First-principles data

r2SCAN on HSE06 geometries gives Zn on Mg's site in MgO in Fm-3m (charge +1, spin 1/2, about D2h symmetry, nucleus: Mg with 6 O at 2.07 to 2.13 Å, 2.13 Å from the atom with the most spin, mean of 4 alike) (remark: the sign means little, as η is near 1) a ²⁵Mg nuclear quadrupole coupling constant of 0.91 MHz.